First-principles data

At the SOGGA level, a (110)-oriented surface of tetragonal LaMg5Ba4 (space group P4/mmm, tetragonal) (11.8 Å thick) (remark: doubtful: it includes the strain energy of another functional's geometry) shows a surface formation energy of 0.54 J/m². At the DFT (r2SCAN) level, the (110) surface of HgF2 (space group Fm-3m) (21.5 Å film) shows a surface formation energy of 0.52 J/m². According to DFT (r2SCAN), a (101)-oriented surface of tetragonal RhLaGeO (space group P4/nmm, tetragonal) (11.1 Å thick) has a surface formation energy of 1.38 J/m². At the PET-OMat-S (machine-learned potential) level, a (010)-oriented surface of orthorhombic Ga5Rh6Sc (space group Cmmm, orthorhombic) (12.8 Å thick) shows a surface formation energy of 1.22 J/m². According to MACE-MPA-0 (machine-learned potential), a (101)-oriented surface of tetragonal Co2BaB2 (space group I4/mmm, tetragonal) (13.7 Å thick) has a surface formation energy of 1.22 J/m². At the DFT (LDA) level, a (11-20)-oriented surface of hexagonal SnGaZr4C2 (space group P-6m2, hexagonal) (5.0 Å thick) (remark: doubtful: it includes the strain energy of another functional's geometry) shows a surface formation energy of 2.23 J/m². At the DFT-PBEsol level, a (110)-oriented surface of L21 GaPd2Sc (15.6 Å thick) shows a surface formation energy of 1.35 J/m². At the DFT-PBEsol level, a (010)-oriented surface of monoclinic InAg2Au6 (space group C2/m, monoclinic) (8.3 Å thick) shows a surface formation energy of 1.09 J/m².